{"formula": "Ag diffusion in bulk fcc Ir", "xc": "DFT (PBEsol)", "remark": "the same calculation in r2SCAN missed its lab check", "energy of substitutional Ag relative to the lowest-energy Ag configuration there [eV]": 0.00, "energy of the Ag_Ir–V_Ir pair relative to the most stable Ag state there [eV]": 1.69}
{"formula": "initially clean buckled-dimer Si(100)-p(2×2) with 13.5 F atoms added per nm²", "case": "one impact of a neutral 25 eV Kr atom, incident normal to the surface, aimed at a point 0.1 Å from the highest Si atom, on a line 1.30 Å from F 0.8 Å above the top and 1.50 Å from F 0.6 Å above the top, slab at 0 K, depths below the host's highest atom, with negative values above it", "xc": "r2SCAN molecular dynamics", "remark": "one trajectory, not a mean", "nearest-neighbor distance dNN of the projectile at 1.3 fs [Å]": 3.36, "nearest-neighbor distance dNN of the projectile at 9.8 fs [Å]": 2.77, "nearest-neighbor distance dNN of the projectile at 18.5 fs [Å]": 2.26, "nearest-neighbor distance dNN of the projectile at 27.9 fs [Å]": 1.98, "nearest-neighbor distance dNN of the projectile at 34.7 fs [Å]": 1.75, "nearest-neighbor distance dNN of the projectile at 46 fs [Å]": 2.04}